Relaxed structures from a DFT study of interstitial O near the interface of Si4O5N2 on Si(001)

They can include metastable forms and reference structures, such as a clean host or a free molecule. Learned potentials proposed many of the starting structures, and made any amorphous part.

A periodic cell (H6N22O55Si154), relaxed in r2SCAN:
237
Lattice="11.5491 0 0 0 11.5491 0 -0.5436 -0.5228 28.8671" pbc="T T T"
O 10.905 7.281 0.157
O 0.392 11.335 0.287
O 3.301 11.309 0.313
Si 10.297 11.408 0.487
Si 9.292 3.834 0.558
O 5.151 6.011 0.582
Si 4.569 7.52 0.641
Si 4.942 11.24 0.619
Si 2.191 3.552 0.659
Si 5.191 3.273 0.822
Si 9.461 7.436 0.995
Si 2.269 7.569 1.002
Si 1.842 11.336 1.107
Si 9.557 1.775 1.796
O 5.549 8.056 1.828
Si 9.547 9.567 1.947
Si 5.47 5.224 2.029
Si 1.788 5.514 2.02
Si 5.48 1.442 2.124
Si 1.834 1.808 2.221
Si 9.373 5.503 2.218
Si 5.529 9.648 2.276
Si 1.814 9.405 2.362
Si 7.579 1.697 3.246
Si 11.349 1.835 3.395
Si 11.397 5.54 3.418
Si 7.386 5.585 3.407
Si 7.611 9.632 3.375
Si 3.646 5.542 3.497
Si 11.335 9.434 3.496
Si 3.692 1.701 3.62
Si 3.682 9.545 3.726
Si 7.489 3.622 4.713
Si 7.493 7.59 4.69
Si 11.374 3.677 4.84
Si 11.35 7.479 4.798
Si 11.359 11.423 4.766
Si 7.577 11.46 4.803
Si 3.694 3.663 4.901
Si 3.693 7.493 4.863
Si 3.636 11.424 5.04
Si 9.408 3.664 6.135
Si 9.401 7.509 6.118
Si 5.641 3.642 6.198
Si 1.739 3.654 6.218
Si 1.729 7.509 6.172
Si 5.637 7.531 6.17
Si 1.661 11.408 6.24
Si 5.653 11.399 6.208
Si 9.472 11.412 6.173
Si 9.45 1.76 7.547
Si 5.647 5.596 7.531
Si 9.411 5.592 7.501
Si 1.702 9.447 7.523
Si 5.614 9.454 7.539
Si 9.439 9.452 7.495
Si 5.623 1.739 7.578
Si 1.717 1.753 7.597
Si 1.736 5.598 7.557
Si 3.675 1.723 8.902
Si 7.537 1.725 8.924
Si 11.354 1.745 8.938
Si 3.694 5.595 8.888
Si 7.539 5.593 8.918
Si 11.335 5.592 8.889
Si 3.645 9.464 8.857
Si 7.535 9.461 8.898
Si 11.35 9.454 8.891
Si 3.681 3.645 10.242
Si 7.528 3.65 10.249
Si 7.544 7.539 10.249
Si 11.347 7.538 10.235
Si 3.656 7.552 10.225
Si 7.522 -0.187 10.31
Si -0.189 3.664 10.265
Si -0.179 11.359 10.3
Si 3.656 11.352 10.266
Si 5.559 -0.196 11.648
Si 1.754 3.616 11.601
Si 5.607 3.642 11.597
Si 9.434 3.623 11.603
Si 1.72 7.483 11.593
Si 5.595 7.591 11.561
Si 9.457 7.584 11.627
Si 1.763 -0.208 11.67
Si 9.454 -0.179 11.677
Si 5.548 5.64 12.827
Si 9.476 5.588 12.837
Si 1.74 5.532 12.939
Si 1.73 1.729 13.04
Si 5.575 1.73 13.002
Si 9.443 1.742 13.044
Si 1.77 9.377 12.995
Si 5.633 9.45 13.046
Si 9.443 9.48 13.084
Si 7.514 5.743 14.046
Si -0.219 5.415 14.247
Si 3.691 5.566 14.266
Si -0.191 1.696 14.437
Si 7.486 1.713 14.378
Si 3.67 1.876 14.389
Si 3.697 9.148 14.365
Si -0.137 9.396 14.391
Si 7.535 9.617 14.516
Si 7.343 3.833 15.309
Si -0.122 7.344 15.522
O 3.69 10.294 15.51
Si 7.53 7.535 15.575
Si -0.168 -0.251 15.806
Si -0.259 3.6 15.844
Si 3.618 3.793 15.772
Si 3.729 7.315 15.813
Si 7.608 -0.001 16.068
Si 3.686 0.279 16.05
Si 9.08 3.856 16.779
Si 5.645 4.432 16.822
Si 9.488 7.088 16.767
Si 5.791 6.78 16.933
Si 1.681 6.858 16.926
Si 1.632 0.387 17.125
Si 1.7 4.362 17.09
H 1.292 1.834 17.183
Si 5.594 0.095 17.39
N 9.294 5.437 17.412
Si 9.693 -0.026 17.483
O 8.332 2.798 17.863
O 1.405 7.859 18.21
O 5.355 10.202 18.213
O 6.071 4.008 18.389
N 9.765 7.65 18.405
O 10.267 1.122 18.548
O 6.276 7.01 18.492
O 9.471 10.252 18.467
N 5.705 1.414 18.552
O 1.992 3.723 18.587
Si 6.937 2.669 18.705
Si 9.698 6.024 18.947
Si 1.841 0.002 19.416
Si 9.383 8.95 19.42
O 11.132 5.468 19.461
O 3.421 8.715 19.554
Si 4.428 9.992 19.555
N 3.561 -0.05 19.654
Si 1.815 8.407 19.673
Si 4.551 1.367 19.867
Si 7.127 7.088 19.876
N 1.042 1.529 20.037
N 7.794 8.691 20.015
Si 10.865 1.34 20.066
Si 1.924 3.074 20.08
N 8.476 5.944 20.119
N 1.186 10.018 20.055
O 7.414 2.401 20.219
N 3.486 2.568 20.632
O 1.351 7.14 20.669
O 7.552 -0.261 20.833
Si 0.44 5.741 20.82
O 10.373 9.032 20.758
O 5.414 9.739 20.812
O 10.598 0.003 20.928
O 10.127 2.515 20.91
H 6.13 6.856 20.922
O 1.326 4.343 21
Si 7.016 9.775 21.075
Si -0.105 10.201 21.184
Si 7.046 1.219 21.3
N 5.366 1.192 21.422
Si 9.004 5.666 21.727
N 10.738 5.898 22.025
H 2.893 0.558 22.128
Si 3.87 1.649 22.132
O 8.62 4.18 22.237
Si 9.249 2.696 22.286
O 8.007 1.664 22.523
O 8.087 6.715 22.551
O 7.312 9.291 22.608
O 0.543 10.368 22.673
Si 7.22 7.834 23.317
O 5.633 7.442 23.361
O 10.193 2.483 23.571
O 3.923 2.082 23.702
H 1.236 4.728 23.729
Si 10.951 6.173 23.716
O 10.792 7.756 24.071
Si 1.003 10.892 24.165
H 7.065 4.389 24.323
N 0.851 5.467 24.302
O 3.218 8.097 24.334
O 2.509 -0.065 24.385
O 9.637 5.544 24.454
O 0.046 0.558 24.616
Si 4.699 7.518 24.682
Si 3.566 1.043 24.946
Si 10.488 1.68 24.939
N 7.827 7.756 24.918
N 0.871 9.49 25.132
N 7.099 4.955 25.159
Si 8.373 6.091 25.312
Si 10.898 8.762 25.345
O 4.906 0.274 25.429
O 4.591 6.03 25.362
O 9.782 9.924 25.424
Si 2.189 8.504 25.543
O 9.203 0.934 25.59
N 5.371 8.622 25.818
O 11.012 2.782 25.983
Si 1.341 5.549 25.958
Si 7.052 8.836 26.035
N 7.266 10.558 26.019
O 3.012 1.937 26.174
Si 5.722 5.145 26.157
O 1.802 7.077 26.211
Si 8.893 11.027 26.231
O 2.468 4.468 26.389
Si 5.927 -0.08 26.656
O 10.87 7.919 26.721
O 2.953 9.38 26.655
N 5.086 3.673 26.789
N 8.859 6.158 26.937
Si 3.392 3.29 27.022
N -0.003 5.258 27.002
Si 4.448 9.099 27.17
O 6.487 1.299 27.301
Si -0.398 3.619 27.349
O 6.283 6.035 27.406
Si 10.449 6.511 27.418
O 7.445 8.382 27.552
O 9.222 11.019 27.823
Si 6.07 2.753 27.922
Si 7.615 6.794 27.942
N 5.098 10.534 27.88
O 0.715 2.835 28.207
O 4.368 7.881 28.213
O 9.879 3.596 28.311
O 7.422 3.45 28.473
H 1.202 7.287 28.515
N 3.184 2.993 28.737

A periodic cell (H6N22O55Si154), relaxed in HSE06:
237
Lattice="11.5491 0 0 0 11.5491 0 -0.5436 -0.5228 28.8671" pbc="T T T"
O 10.916 7.285 0.164
O 3.298 11.33 0.335
O 0.389 11.362 0.321
Si 10.298 11.422 0.518
Si 9.3 3.835 0.571
O 5.141 6.035 0.607
Si 4.937 11.253 0.626
Si 2.197 3.568 0.663
Si 4.568 7.545 0.672
Si 5.183 3.293 0.831
Si 9.474 7.451 0.999
Si 2.269 7.594 1.033
Si 1.843 11.361 1.13
Si 9.563 1.793 1.826
O 5.545 8.08 1.858
Si 5.462 5.245 2.045
Si 1.795 5.532 2.035
Si 9.553 9.582 1.966
Si 5.478 1.462 2.135
Si 1.84 1.837 2.24
Si 9.378 5.519 2.223
Si 5.526 9.672 2.293
Si 1.814 9.433 2.387
Si 7.578 1.73 3.262
Si 11.354 1.871 3.417
Si 7.387 5.614 3.412
Si 11.4 5.569 3.427
Si 7.613 9.663 3.387
Si 3.645 5.572 3.515
Si 11.335 9.466 3.52
Si 3.697 1.734 3.637
Si 3.683 9.58 3.745
Si 7.489 3.662 4.727
Si 7.492 7.622 4.697
Si 7.577 -0.055 4.815
Si 11.35 7.508 4.811
Si 11.359 11.46 4.784
Si 3.696 3.697 4.918
Si 11.374 3.718 4.858
Si 3.693 7.526 4.875
Si 3.636 -0.089 5.058
Si 9.404 3.723 6.149
Si 9.399 7.55 6.127
Si 5.655 -0.109 6.22
Si 9.471 -0.09 6.187
Si 1.74 3.699 6.234
Si 5.642 3.688 6.213
Si 1.729 7.547 6.183
Si 5.637 7.57 6.179
Si 1.659 -0.099 6.255
Si 5.644 5.644 7.546
Si 9.41 5.651 7.527
Si 1.7 9.488 7.531
Si 5.613 9.495 7.546
Si 9.436 9.494 7.501
Si 1.713 1.799 7.608
Si 5.622 1.784 7.587
Si 9.444 1.819 7.55
Si 1.738 5.645 7.573
Si 3.673 1.778 8.908
Si 7.537 1.784 8.93
Si 11.344 1.812 8.94
Si 3.693 5.654 8.906
Si 7.53 5.655 8.939
Si 11.342 5.657 8.912
Si 3.642 9.514 8.861
Si 7.533 9.506 8.903
Si 11.347 9.503 8.894
Si 3.653 7.616 10.244
Si 3.65 -0.143 10.263
Si 7.525 -0.134 10.3
Si 11.346 -0.129 10.279
Si -0.189 3.726 10.278
Si 3.679 3.701 10.25
Si 7.522 3.708 10.259
Si -0.185 7.606 10.265
Si 7.525 7.601 10.278
Si 1.733 -0.11 11.633
Si 5.566 -0.112 11.629
Si 1.756 3.703 11.614
Si 5.601 3.721 11.606
Si 9.43 3.659 11.609
Si 1.739 7.592 11.641
Si 9.455 7.613 11.629
Si 5.572 7.689 11.602
Si 9.446 -0.157 11.676
Si 9.475 5.621 12.846
Si 5.538 5.721 12.839
Si 1.727 1.802 13.028
Si 5.564 1.803 12.994
Si 9.434 1.763 13.031
Si 1.745 5.622 12.959
Si 1.763 9.534 13.012
Si 9.442 9.49 13.084
Si 5.625 9.577 13.071
Si 7.506 5.775 14.045
Si -0.218 5.432 14.251
Si 3.692 5.7 14.291
Si -0.198 1.698 14.415
Si 7.48 1.718 14.362
Si 3.66 1.957 14.386
Si -0.146 9.411 14.399
Si 3.681 9.802 14.389
Si 7.54 9.62 14.519
Si 7.325 3.844 15.272
Si -0.119 7.345 15.542
Si 7.503 7.533 15.602
Si 3.58 3.869 15.742
O 3.609 8.784 15.667
Si -0.185 -0.24 15.796
Si 3.729 0.12 15.775
Si -0.29 3.584 15.816
Si 7.616 -0.016 16.047
Si 3.708 7.216 16.094
Si 9.054 3.845 16.747
Si 5.633 4.395 16.795
Si 9.475 7.06 16.775
Si 1.735 0.218 17.009
H 1.604 1.71 17.047
Si 1.606 6.748 17.02
Si 5.815 6.711 17.008
Si 1.639 4.308 17.084
Si 5.562 -0.025 17.285
N 9.295 5.406 17.423
Si 9.681 -0.052 17.472
O 8.296 2.732 17.766
O 5.319 10.115 18.148
O 6.031 3.901 18.342
O 1.327 7.784 18.271
N 5.655 1.317 18.443
N 9.76 7.614 18.409
O 9.474 10.212 18.441
O 10.242 1.092 18.539
Si 6.906 2.563 18.609
O 1.969 3.644 18.552
O 6.323 6.908 18.551
Si 9.709 5.994 18.956
Si 1.845 -0.067 19.352
Si 9.394 8.923 19.414
O 11.142 5.446 19.477
O 3.407 8.654 19.53
Si 4.419 9.928 19.51
N 3.557 -0.117 19.606
Si 1.806 8.351 19.697
Si 4.541 1.298 19.799
Si 7.168 7.042 19.921
Si 10.866 1.293 20.043
N 1.042 1.457 19.964
Si 1.918 3.006 20.043
N 7.813 8.652 20.018
N 1.194 9.975 20.048
O 7.416 2.288 20.108
N 8.51 5.911 20.148
N 3.48 2.496 20.58
O 1.376 7.086 20.712
O 10.39 9.006 20.744
O 7.558 -0.323 20.828
Si 0.456 5.691 20.834
O 5.416 9.688 20.757
O 10.603 -0.037 20.91
O 10.149 2.465 20.909
O 1.328 4.276 20.972
H 6.171 6.834 20.973
Si 7.009 9.724 21.062
Si 7.049 1.166 21.24
Si -0.091 10.174 21.177
N 5.37 1.144 21.345
Si 9.031 5.631 21.753
N 10.762 5.862 22.047
H 2.919 0.486 22.095
Si 3.883 1.589 22.078
O 8.645 4.138 22.232
Si 9.255 2.65 22.273
O 7.99 1.643 22.462
O 8.1 6.675 22.573
O 7.283 9.242 22.596
O 0.55 10.358 22.667
Si 7.215 7.795 23.32
O 5.631 7.403 23.379
O 3.951 2.033 23.645
O 10.168 2.423 23.575
H 1.26 4.734 23.743
Si 10.961 6.16 23.734
O 10.797 7.741 24.089
Si 1.01 10.879 24.16
N 0.858 5.456 24.323
O 3.228 8.075 24.349
O 2.51 -0.063 24.372
H 7.08 4.37 24.356
O 9.643 5.535 24.463
O 0.048 0.534 24.624
Si 4.707 7.501 24.702
Si 3.583 1.036 24.917
N 7.822 7.746 24.922
Si 10.489 1.651 24.952
N 0.883 9.475 25.126
N 7.112 4.952 25.18
Si 8.382 6.09 25.32
O 4.91 0.261 25.425
O 4.608 6.022 25.393
Si 10.91 8.75 25.359
O 9.787 9.901 25.466
O 9.216 0.908 25.619
Si 2.197 8.489 25.551
N 5.372 8.616 25.831
O 11.012 2.764 25.988
Si 1.347 5.541 25.974
Si 7.053 8.83 26.039
N 7.269 10.552 26.037
O 3.045 1.955 26.133
Si 5.741 5.143 26.182
O 1.81 7.067 26.225
Si 8.898 11.008 26.265
O 2.475 4.464 26.398
Si 5.923 -0.085 26.66
O 10.9 7.907 26.731
O 2.955 9.366 26.662
N 5.1 3.674 26.806
N 8.874 6.167 26.942
Si 3.406 3.289 27.018
N 0 5.245 27.011
Si 4.449 9.098 27.183
O 6.468 1.295 27.31
Si -0.401 3.607 27.353
O 6.305 6.027 27.432
Si 10.463 6.507 27.429
O 7.45 8.381 27.553
Si 6.07 2.748 27.939
Si 7.633 6.8 27.947
N 5.09 10.538 27.887
O 9.216 11.012 27.857
O 0.709 2.839 28.225
O 4.373 7.898 28.243
O 9.873 3.584 28.309
O 7.422 3.424 28.503
H 1.209 7.304 28.543
N 3.184 2.995 28.731

A periodic cell (H6N22O55Si154, charge +1, net moment 1 μB), relaxed in HSE06:
237
Lattice="11.5491 0 0 0 11.5491 0 -0.5436 -0.5228 28.8671" pbc="T T T"
O 10.915 7.284 0.163
O 0.389 11.361 0.337
O 3.298 11.332 0.354
Si 10.295 11.424 0.515
Si 9.298 3.837 0.566
O 5.143 6.033 0.613
Si 4.941 11.257 0.621
Si 2.197 3.565 0.655
Si 4.573 7.544 0.671
Si 5.183 3.289 0.822
Si 9.473 7.449 0.992
Si 2.273 7.592 1.03
Si 1.841 11.361 1.137
Si 9.561 1.796 1.829
O 5.548 8.081 1.861
Si 5.465 5.241 2.046
Si 1.797 5.531 2.041
Si 9.549 9.579 1.967
Si 5.483 1.466 2.141
Si 9.379 5.521 2.224
Si 1.838 1.842 2.252
Si 5.528 9.67 2.301
Si 1.812 9.424 2.396
Si 7.581 1.73 3.266
Si 11.351 1.873 3.42
Si 7.391 5.611 3.413
Si 11.4 5.566 3.426
Si 7.614 9.664 3.393
Si 3.646 5.564 3.515
Si 11.33 9.471 3.52
Si 3.7 1.732 3.636
Si 3.68 9.577 3.75
Si 7.49 3.662 4.732
Si 7.494 7.62 4.699
Si 7.58 -0.055 4.821
Si 11.353 7.508 4.812
Si 11.359 11.46 4.791
Si 3.696 3.695 4.926
Si 11.373 3.72 4.865
Si 3.696 7.519 4.88
Si 3.639 11.456 5.065
Si 9.4 7.551 6.126
Si 5.659 -0.109 6.224
Si 9.47 -0.088 6.193
Si 1.74 3.698 6.236
Si 5.644 3.686 6.215
Si 9.405 3.723 6.152
Si 1.73 7.548 6.184
Si 5.641 7.569 6.18
Si 1.659 -0.098 6.258
Si 5.641 5.642 7.546
Si 9.413 5.651 7.527
Si 1.706 9.487 7.533
Si 5.614 9.495 7.548
Si 9.438 9.495 7.502
Si 1.715 1.8 7.612
Si 5.622 1.785 7.591
Si 9.446 1.821 7.553
Si 1.739 5.644 7.574
Si 3.675 1.778 8.911
Si 7.539 1.784 8.93
Si 11.344 1.811 8.94
Si 3.694 5.655 8.907
Si 7.531 5.657 8.936
Si 11.342 5.659 8.911
Si 3.647 9.514 8.863
Si 7.534 9.506 8.903
Si 11.347 9.503 8.893
Si 3.677 3.703 10.249
Si 3.653 7.615 10.244
Si 3.652 -0.141 10.264
Si 7.527 -0.133 10.297
Si 11.349 -0.129 10.277
Si -0.186 3.727 10.275
Si 7.522 3.71 10.255
Si -0.182 7.606 10.262
Si 7.524 7.6 10.274
Si 1.733 -0.11 11.633
Si 5.569 -0.111 11.628
Si 1.756 3.705 11.614
Si 5.601 3.724 11.604
Si 9.431 3.659 11.605
Si 1.74 7.594 11.641
Si 9.456 7.614 11.625
Si 5.574 7.69 11.602
Si 9.448 -0.159 11.671
Si 9.474 5.621 12.84
Si 5.533 5.722 12.838
Si 1.727 1.802 13.025
Si 5.564 1.806 12.991
Si 9.436 1.761 13.025
Si 1.744 5.624 12.956
Si 1.763 9.534 13.011
Si 9.442 9.49 13.08
Si 5.626 9.579 13.067
Si 7.506 5.774 14.044
Si -0.218 5.431 14.25
Si 3.688 5.701 14.293
Si -0.198 1.697 14.414
Si 7.483 1.716 14.36
Si 3.659 1.957 14.385
Si -0.147 9.41 14.399
Si 3.681 9.806 14.387
Si 7.54 9.619 14.516
Si 7.324 3.842 15.267
Si -0.12 7.344 15.54
Si 7.501 7.533 15.598
Si 3.579 3.868 15.74
O 3.613 8.783 15.659
Si -0.184 -0.241 15.793
Si 3.728 0.121 15.775
Si -0.29 3.584 15.811
Si 7.614 -0.017 16.044
Si 3.706 7.219 16.096
Si 9.052 3.844 16.747
Si 5.634 4.395 16.794
Si 9.473 7.059 16.776
Si 1.733 0.218 17.012
H 1.598 1.71 17.037
Si 5.814 6.712 17.009
Si 1.605 6.75 17.022
Si 1.639 4.309 17.086
Si 5.561 -0.024 17.288
N 9.293 5.405 17.42
Si 9.684 -0.052 17.474
O 8.295 2.729 17.76
O 5.318 10.114 18.144
O 6.034 3.901 18.337
O 1.323 7.789 18.267
N 5.655 1.318 18.44
N 9.757 7.613 18.405
O 9.472 10.209 18.434
O 10.244 1.093 18.537
O 1.969 3.64 18.548
O 6.325 6.908 18.547
Si 6.906 2.561 18.609
Si 9.707 5.993 18.957
Si 1.845 -0.067 19.357
Si 9.392 8.922 19.413
O 11.141 5.446 19.471
O 3.406 8.653 19.523
Si 4.419 9.926 19.508
N 3.558 -0.117 19.601
Si 1.806 8.352 19.697
Si 4.541 1.299 19.799
Si 7.167 7.042 19.922
Si 10.866 1.293 20.044
N 1.042 1.457 19.963
Si 1.918 3.006 20.043
N 7.812 8.652 20.017
N 1.194 9.976 20.048
O 7.417 2.287 20.107
N 8.508 5.91 20.147
N 3.48 2.496 20.578
O 1.375 7.086 20.706
O 10.39 9.005 20.74
O 7.557 -0.323 20.825
Si 0.455 5.691 20.83
O 5.415 9.688 20.755
O 10.602 -0.038 20.908
O 10.148 2.466 20.907
O 1.328 4.277 20.967
H 6.167 6.833 20.971
Si 7.009 9.725 21.061
Si 7.05 1.165 21.24
Si -0.093 10.174 21.177
N 5.371 1.145 21.344
Si 9.03 5.63 21.752
N 10.762 5.863 22.044
H 2.918 0.488 22.094
Si 3.884 1.59 22.078
O 8.646 4.138 22.232
Si 9.255 2.649 22.271
O 7.991 1.642 22.461
O 8.1 6.673 22.574
O 7.284 9.242 22.595
O 0.547 10.355 22.667
Si 7.215 7.795 23.318
O 5.631 7.404 23.378
O 3.952 2.032 23.646
O 10.171 2.422 23.573
H 1.281 4.756 23.735
Si 10.962 6.16 23.731
O 10.793 7.741 24.088
Si 1.01 10.877 24.158
N 0.858 5.459 24.324
O 2.51 -0.067 24.371
H 7.079 4.368 24.356
O 3.226 8.076 24.353
O 9.646 5.533 24.464
O 0.049 0.531 24.627
Si 4.706 7.502 24.7
Si 3.582 1.033 24.914
Si 10.49 1.65 24.948
N 7.821 7.744 24.922
N 0.882 9.474 25.127
N 7.113 4.948 25.181
Si 8.383 6.088 25.316
O 4.909 0.26 25.427
O 4.607 6.024 25.394
Si 10.909 8.748 25.356
O 9.786 9.899 25.468
O 9.216 0.909 25.619
Si 2.195 8.488 25.554
N 5.372 8.617 25.831
O 11.012 2.762 25.987
Si 1.346 5.543 25.973
Si 7.053 8.829 26.037
N 7.27 10.551 26.04
O 3.043 1.951 26.134
Si 5.741 5.144 26.178
O 1.813 7.066 26.234
Si 8.899 11.009 26.26
O 2.474 4.464 26.402
Si 5.925 -0.085 26.656
O 10.899 7.906 26.731
O 2.952 9.364 26.67
N 5.099 3.674 26.805
N 8.873 6.164 26.941
Si 3.405 3.286 27.009
N 0 5.244 27.012
Si 4.449 9.098 27.18
O 6.472 1.293 27.312
Si -0.404 3.606 27.347
O 6.301 6.023 27.435
Si 10.461 6.506 27.425
O 7.448 8.379 27.554
Si 6.07 2.747 27.93
Si 7.631 6.798 27.94
N 5.088 10.539 27.889
O 9.22 11.015 27.857
O 0.702 2.837 28.229
O 4.378 7.904 28.25
O 9.87 3.582 28.308
O 7.416 3.426 28.509
H 1.204 7.309 28.545
N 3.183 2.991 28.73
